{"compound": "ZrSiC2(11-20) slab", "space_group": "#160", "system": "4.9 Å film", "method": "HSE", "theoretical energy gap [eV]": 0.46}